Formula & Case & Theory & Nearest-neighbor Ag-Rh distance (shortest) [Å] & Bader charge of the Ag solute [e] & Normal expansion relative to the clean grain boundary [Å] \\
\hline
Ag at the Σ5 (310)[001] symmetric tilt grain boundary in fcc Rh & substituting for Rh, 1.09 solute atoms per nm² & DFT (r2SCAN) & 2.75 & 0.13 & 0.02 \\